Task: estimate the HSE result for Tl2LaAcS4 (P2/m).
Answer: calculated band-gap energy 2.66 eV

Task: estimate the HSE result for double perovskite Ba2YBiO6.
Answer: calculated band-gap energy 3.86 eV

Q: What does r²SCAN+rVV10 give for Cs2YCuI6 (C2/m)?
A: The calculated band-gap energy is 2.16 eV.

Task: estimate the HSE result for CsNa2NbO4 (I-42m).
Answer: calculated band-gap energy 5.46 eV

Q: What does HSE give for RbSrAsCl6 (P312)?
A: The calculated band-gap energy is 4.49 eV.

Q: What does HSE give for Sr2ZnBiP (Cmc2_1)?
A: The calculated band-gap energy is 0.26 eV.

Task: estimate the HSE result for K4PaTa3O12 (Im-3m).
Answer: calculated band-gap energy 4.14 eV

Task: estimate the HSE result for Na6HCl5 (C2/m).
Answer: calculated band-gap energy 5.87 eV